r2SCAN+D3(BJ) gives TaMo$_{2}$Se$_{4}$S$_{2}$ (space group Cm) a DOS within ~0.4 eV of E$_{F}$ of 0.325 states/eV per atom and a ΔH$_{mix}$ relative to TaMo$_{2}$Se$_{6}$ (Cm) and TaMo$_{2}$S$_{6}$ (Cm) of -2.955 meV/atom.

DFT (r2SCAN) predicts that Cu-site Pd in AgCuIn$_{4}$ (space group Fmmm) (sublattice concentration 1/4) has a DOS within ~0.4 eV of E$_{F}$ of 0.366 states/eV per atom.